Computed values

Cu₂SrSi₂ (I4/mmm); LAK (remark: not checked against measurements); Fermi surface area (both spin channels included) 24.3 Å⁻²; average carrier speed at the Fermi level 8.56 ×10⁵ m/s; DOS at E_F 0.309 states/(eV atom)
cyclo[CCHCHCHCH]* → cyclo[CCCHCHCH]* + H* on Ni-terminated δ-Ni₂Si(100) (axes b < a < c); rev-vdW-DF2 (remark: not checked against measurements); reaction energy with each species adsorbed separately 0.20 eV
amorphous phase of In-Ga-Zn-O with 2:1:1 cation stoichiometry, In atom (bonded to 5 O and 1 H; to 6 O without the defect; 2.37 Å from the defect) at an O vacancy holding two H (charge +2; as one H on metal and a hydroxyl; the missing O was bonded to 3 In and 1 Zn; nearest metals Zn at 1.8 Å, In at 2.1 Å, In at 2.4 Å, In at 2.4 Å and Ga at 3.8 Å); DFT-r2SCAN (remark: such values missed their lab check, which had only other elements; a learned potential made the glass); ¹¹⁵In NMR quadrupolar coupling parameter C_Q 219 MHz; quadrupole asymmetry parameter η 0.78
Hf₂Si (I4/mcm), Si antisite on the Hf site; RPBE + dilute-defect thermodynamics with r2SCAN vibrations (remark: not checked against measurements); log10 of the equilibrium defect concentration per lattice site at 400 °C in the stoichiometric crystal -17.6; lg c_d at thermal equilibrium, 400 °C, +0.2 at.% Hf off stoichiometry, c_d per lattice site -39.2; lg c_d at thermal equilibrium, 400 °C, +0.2 at.% Si off stoichiometry, c_d per lattice site -2.7